First-principles data

C2H5(ads) on CO-precovered Mo(110) with a CO areal density of 10.7 × 10^14 cm⁻², in-plane cell area 1.12 nm²
functional: rev-vdW-DF2
shortest C–Mo bond length between adsorbate and surface: 2.34 Å
shortest H–Mo bond length between adsorbate and surface: 2.00 Å
longest C-H bond length in the adsorbate: 1.16 Å
carbon–carbon bond length in the adsorbate: 1.52 Å